According to r²SCAN+rVV10 with HSE06 band edges, a Ni (001)/La2SiO5 (100) stack has an electron barrier height of 2.55 eV.
At the r²SCAN+rVV10 with HSE06 band edges level, the NiAl (110)/single-layer arsenene contact (remark: the sheet didn't stay whole; this method failed a lab check: a barrier's change between two contacts, against spectra) shows an electron barrier height of 0.682 eV and a hole barrier height of 1.42 eV.
At the r²SCAN+rVV10 with HSE06 band edges level, KI (110) with a MnBi (10-10) overlayer (remark: this method failed a lab check: a barrier's change between two metals on one substrate) shows an electron barrier height of 1.92 eV and a hole barrier height of 2.79 eV.
At the r²SCAN+rVV10 with HSE06 band edges level, Be2C (111) with a Mg (0001) overlayer (remark: this method failed a lab check: a barrier's change between two metals on one substrate) shows an electron barrier height of 1.13 eV and a hole barrier height of 0.781 eV.
According to r²SCAN+rVV10 with HSE06 band edges, NaI (100) with a Pt (100) overlayer (remark: this method failed a lab check: a barrier's change between two metals on one substrate) has an electron barrier height of 1.78 eV and a hole barrier height of 2.69 eV.
According to r²SCAN+rVV10 with HSE06 band edges, InP (110) with a NbSe2 (0001) overlayer (remark: this method failed a lab check: a barrier's change between two metals on one substrate) has an electron barrier height of 0.741 eV and a hole barrier height of 0.641 eV.
According to r²SCAN+rVV10 with HSE06 band edges, R-3m MoB2(10-11) on Fm-3m SrTe(100) (remark: this method failed a lab check: a barrier's change between two metals on one substrate) has an electron barrier height of 0.474 eV and a hole barrier height of 1.72 eV.
At the r²SCAN with HSE06 band edges level, Ti/SiGe (110) shows an electron barrier height of 0.601 eV and a hole barrier height of 0.433 eV.
At the r²SCAN with HSE06 band edges level, Ag/Ge (110) shows an electron barrier height of 0.635 eV and a hole barrier height of 0.0177 eV. Experimentally, Ag on Ge has a Schottky barrier for electrons of 0.54 eV (300 K).
At the r²SCAN+rVV10 with HSE06 band edges level, ZrSe3 (001) with a NbP (103) overlayer (remark: this method failed a lab check: a barrier's change between two metals on one substrate) shows an electron barrier height of 0.285 eV and a hole barrier height of 0.662 eV.
At the r²SCAN with HSE06 band edges level, HfSi2/ZnS (110) (remark: this method failed a lab check: a barrier's change between two contacts on one III–V crystal; this method failed a lab check: a barrier's change between two nitrides or other such compounds on Si or Ge) shows an electron barrier height of 1.15 eV and a hole barrier height of 2.21 eV.
At the r²SCAN+rVV10 with HSE06 band edges level, RuGe (110) with a Ta (110) overlayer (remark: this method failed a lab check: a barrier's change between two metals on one substrate) shows an electron barrier height of 0.330 eV and a hole barrier height of 0.219 eV.
At the r²SCAN with hybrid band edges level, amorphous Sc0.9Sr0.1O1.45 on a 4H-SiC substrate (remark: a learned potential made the glass; this method failed a lab check: barrier for electrons) shows an electron tunneling barrier of 0.581 eV.
At the r²SCAN+rVV10 with HSE06 band edges level, Cmcm TiSi2(021) on Fd-3m Si(110) (remark: this method failed a lab check: a barrier's change between two metals on one substrate) shows an electron barrier height of 0.408 eV and a hole barrier height of 0.708 eV. Experiment gives TiSi2 on Si a Schottky barrier for electrons of 0.6 eV (n-type Si, C54 TiSi2 contact) and a Schottky barrier for holes of 0.53 eV (p-type).
At the r²SCAN+rVV10 with HSE06 band edges level, the W (100)/single-layer PdSe2 contact (remark: the sheet didn't stay whole; this method failed a lab check: a barrier's change between two contacts, against spectra) shows an electron barrier height of 0.943 eV and a hole barrier height of 1.30 eV.
At the r²SCAN+rVV10 with HSE06 band edges level, ZrCoBi (110) with a TiN (100) overlayer (remark: this method failed a lab check: a barrier's change between two metals on one substrate) shows an electron barrier height of 0.581 eV and a hole barrier height of 0.714 eV.